{"formula": "trigonal Pb2Hf4C3", "sg": "P-3m1, trigonal", "xc": "r²SCAN", "net moment [μB/atom]": 0.00}
{"formula": "monoclinic Zn2K4OS3", "sg": "Cm, monoclinic", "xc": "r²SCAN", "net moment [μB/atom]": 0.00}
{"formula": "hexagonal PdCrP", "sg": "P-62m, hexagonal", "xc": "GGA-PBEsol", "net moment [μB/atom]": 1.00}
{"formula": "Ta2Te2O11", "sg": "P21/c", "xc": "r²SCAN", "net moment [μB/atom]": 0.00}
{"formula": "orthorhombic Ir8Sr3NaKSi8", "sg": "Cmmm, orthorhombic", "xc": "r2SCAN+rVV10", "net moment [μB/atom]": 0.00}
{"formula": "In2HgS4 thiospinel", "xc": "r2SCAN+rVV10", "net moment [μB/atom]": 0.00}
{"formula": "hexagonal Zr3B4Bi2", "sg": "P-6m2, hexagonal", "xc": "r²SCAN", "net moment [μB/atom]": 0.00}
{"formula": "Ti2TaB4", "sg": "Imm2", "xc": "r²SCAN", "net moment [μB/atom]": 0.00}
{"formula": "monoclinic TiNbO7P", "sg": "Pc, monoclinic", "xc": "r²SCAN", "net moment [μB/atom]": 0.00}
{"formula": "tetragonal Al2ZnCuSi3BN8", "sg": "P-4, tetragonal", "xc": "HSE", "net moment [μB/atom]": 0.00}
{"formula": "rhombohedral Ga4Ag3O8", "sg": "R-3m, rhombohedral", "xc": "r²SCAN", "net moment [μB/atom]": 0.00}
{"formula": "trigonal Be19SiS19", "sg": "P3, trigonal", "xc": "r²SCAN", "net moment [μB/atom]": 0.00}
{"formula": "Na2O2", "sg": "I41/acd", "xc": "r²SCAN", "net moment [μB/atom]": 0.00}
{"formula": "Hf3TaCd2B6", "sg": "P3m1", "xc": "r²SCAN", "net moment [μB/atom]": 0.00}
{"formula": "rhombohedral Zr4As5", "sg": "R-3m, rhombohedral", "xc": "r²SCAN", "net moment [μB/atom]": 0.00}
{"formula": "LiMgMnV6O12", "sg": "Imma", "xc": "HSE", "remark": "the magnetic order is undecided", "net moment [μB/atom]": 0.29}
{"formula": "orthorhombic Al5ZnRh6", "sg": "Immm, orthorhombic", "xc": "r²SCAN", "net moment [μB/atom]": 0.00}
{"formula": "rhombohedral Fe6Mn2N9H", "sg": "R3m, rhombohedral", "xc": "r²SCAN", "net moment [μB/atom]": 0.00}
{"formula": "FeCoNiGa", "sg": "F-43m", "xc": "r²SCAN", "net moment [μB/atom]": 1.35}
{"formula": "EuHg4P12Te", "sg": "P-6", "xc": "r2SCAN+rVV10", "remark": "the magnetic order is undecided", "net moment [μB/atom]": 0.39}
{"formula": "rhombohedral Ni3Pr", "sg": "R-3m, rhombohedral", "xc": "r²SCAN", "remark": "4f moments left out; the magnetic order is undecided", "net moment [μB/atom]": 0.13, "lab value": "saturation moment per atom = 0.393 μB"}
{"formula": "monoclinic Ti6Hf2ScN11", "sg": "C2/m, monoclinic", "xc": "r²SCAN", "net moment [μB/atom]": 0.00}
{"formula": "CdZnGa3As3Se2", "sg": "Cm", "xc": "r2SCAN+rVV10", "net moment [μB/atom]": 0.00}
{"formula": "orthorhombic MoTiN2", "sg": "Imm2, orthorhombic", "xc": "r²SCAN", "net moment [μB/atom]": 0.00}